DFT (r2SCAN) predicts that ThRhPtGaSi (Cmme) (no spin) has a formation energy from the elements of -1.0 eV per atom.

DFT-PBE gives orthorhombic LiTa3B6 (Amm2, no. 38) a formation energy from the elements of -0.6 eV per atom.

r2SCAN+rVV10 predicts that TlAuCl2 (C2/m) has a formation energy from the elements of -0.7 eV per atom.

r2SCAN+rVV10 gives orthorhombic Ba2H2O (Pnma, no. 62) a formation energy from the elements of -1.4 eV per atom.